Calculations on TaCl₅ on a Ge(100)-(2×1) slab whose dimer atoms each carry one Cl (coverage 0.78 × 10¹⁴ cm⁻², molecular state) with r2SCAN+rVV10 yield a length of the shortest adsorbate-to-surface Ta-Cl bond of 2.84 Å and a largest Ta-Cl bond length change upon adsorption of 0.062 Å.